Q: What does HSE06 give for Pt at the Ga position (Pt_Ga) in α-GaN (charge +1, spin 1, about Cs symmetry, nucleus: Pt with 4 N at 1.99 to 2.11 Å, part of the defect and with the most spin) (remark: transition-metal guests' couplings missed their lab check; the ground state is unsure; the orbital term is left out, and may be large)?
A: The axial ¹⁹⁵Pt hyperfine coupling b (A∥ = a + 2b) is -174 MHz.

Task: estimate the HSE06 result for Pt on Ga's site in zinc-blende GaP [F-43m] (charge +1, spin 1, about Cs symmetry, nucleus: Pt with 4 P at 2.31 to 2.34 Å, part of the defect and with the most spin) (remark: transition-metal guests' couplings missed their lab check; the ground state is unsure; the orbital term is left out, and may be large).
Answer: axial ¹⁹⁵Pt hyperfine coupling b (A∥ = a + 2b) -116 MHz